Computed values

| compound | space group | method | energy of formation [eV per atom] |
|---|---|---|---|
| CuAu-I-type MnNi | - | r²SCAN | -0.31 |
| LaPdSi | I41md | PET-OMat-S (machine-learned potential) | -0.93 |
| AgLa₂Y | P4/mmm | HSE06 | -0.01 |
| Pb₃SnTe₄ | R3̄m | r²SCAN | -0.45 |
| In2AlGaSe4 | C2 | GGA-PBEsol | -0.50 |
| GeCu | P6₃/mmc | GGA-PBEsol | 0.04 |
| LiMg3Ge8 | R-3m | r²SCAN | -0.10 |
| Ti₂CAs | R3m | PET-MAD-S 1.6 (machine-learned potential) | -1.03 |